According to PET-OMat-S (machine-learned potential), trigonal ZrHf2C2N [P3m1] has an energy of formation of -1.32 eV per atom.
According to DFT (PBE), monoclinic Ti3NbSi3Ge [Pm] (remark: doubtful: it includes the strain energy of another functional's geometry) has an energy of formation of -0.45 eV per atom.
According to DFT (PBE), trigonal Ge3S4Se2 [P-3m1] (remark: doubtful: it includes the strain energy of another functional's geometry) has an energy of formation of -0.14 eV per atom.
At the DFT (PBEsol) level, orthorhombic MoVN2 [Pmm2] shows an energy of formation of -0.95 eV per atom.
At the r2SCAN meta-GGA level, orthorhombic Zr2PbSrS6 [Pmm2] shows an energy of formation of -1.62 eV per atom.
According to r2SCAN meta-GGA, tetragonal PdPtW6 [P4/mmm] has an energy of formation of 0.14 eV per atom.
According to PBEsol+D3(BJ), monoclinic In3P2As [Cc] (remark: doubtful: it includes the strain energy of another functional's geometry) has an energy of formation of -0.13 eV per atom.
At the DFT-LDA level, orthorhombic InLiBr4 [Cmmm] shows an energy of formation of -1.33 eV per atom.
According to PBE+D3(BJ), trigonal GaKSSe [P3m1] has an energy of formation of -0.21 eV per atom.
At the PBE+D3(BJ) level, rhombohedral ReSSe [R3m] shows an energy of formation of -0.27 eV per atom.
At the rev-vdW-DF2 level, Ni2Bi2S3Se3 [R3] shows an energy of formation of -0.27 eV per atom.
According to DFT-LDA, a two-dimensional structure of SnTiSe4 (remark: doubtful: it includes the strain energy of another functional's geometry) has an energy of formation of -0.61 eV per atom.
At the SevenNet-0 (machine-learned potential) level, hexagonal Al3Nb3C5 [P6_3/mmc] shows an energy of formation of -0.37 eV per atom.
At the PET-OMat-S (machine-learned potential) level, triclinic HgMgAg2As2S6 [P1] shows an energy of formation of -0.32 eV per atom.
According to MACE-MPA-0 (machine-learned potential), rhombohedral Rh4TaScLi2 [R-3m] has an energy of formation of -0.61 eV per atom.
At the DFT (PBE) level, rhombohedral Sc2BiTiO6 [R3] shows an energy of formation of -2.72 eV per atom.
At the DFT (PBE) level, monoclinic NbTiO4 [P2_1/c] shows an energy of formation of -2.62 eV per atom.
At the rSCAN level, Hf2TiIrSi4 [Pm] (remark: doubtful: it includes the strain energy of another functional's geometry) shows an energy of formation of -0.62 eV per atom.
At the DFT (PBE) level, orthorhombic Ta2O5 [Pmmn] shows an energy of formation of -2.92 eV per atom. Experimentally, Ta2O5 (orthorhombic) has a formation enthalpy of -2048 kJ/mol.
At the revPBE level, LiBiNb2O6 [P4/mmm] (remark: doubtful: it includes the strain energy of another functional's geometry) shows an energy of formation of -2.03 eV per atom.
According to DFT-LDA, cubic ScBiO3 [Pm-3m] (remark: doubtful: it includes the strain energy of another functional's geometry) has an energy of formation of -2.37 eV per atom.
At the DFT (PBEsol) level, Pd4PtGe [P-6m2] shows an energy of formation of -0.21 eV per atom.
According to DFT-LDA, GeSiC2 [P-6m2] has an energy of formation of 0.65 eV per atom.
According to PET-OMAD-S (machine-learned potential), orthorhombic AlZn [Cmmm] has an energy of formation of 0.09 eV per atom.